Computed values

Crystal	Space group	System	Theory	Remark	Result
Mn2SnSe4	I-42m	on the lattice of Mn2GeSe4	MVS	-	net magnetization 0.00 μB per atom
orthorhombic GaInSbAs	Pmm2	-	v2-sregTM	-	calculated band gap 0.00 eV
monoclinic SbInO3	Cm	-	DFT (LDA)	-	hole effective mass (harmonic mean over directions) 1.927 mₑ
Pb4CuSe2Te3	I4mm	-	DFT (r2SCAN)	-	atomic volume 30.1 Å³ per atom
monoclinic Ag2CdSiS3Te	Cm	+0.8% biaxial strain in the (001) plane	hybrid DFT (HSE06)	-	lattice parameter a 8.319 Å; cell length b 8.040 Å; c lattice constant 7.128 Å; ρ 4.891 g/cc; nearest-neighbor distance averaged over all atoms 2.348 Å; d_min(Te–first shell) 2.515 Å
Ag3CuBr8	R-3m	at 4 GPa	hybrid DFT (HSE06)	doubtful: the run may have ended in a false, metastable or unconverged electronic or spin state	mean density of states in a window of roughly ±0.4 eV centred on EF 0.443 states/eV per atom
tetragonal Al3Ga2N5	I-4m2	-	DFT (PBEsol)	-	atomic volume 10.8 Å³ per atom
BiSbTe3	-	freestanding sheet, +4% uniaxial strain along a shortest lattice vector, other dimensions held	DFT (PBEsol)	-	electron affinity 4.71 eV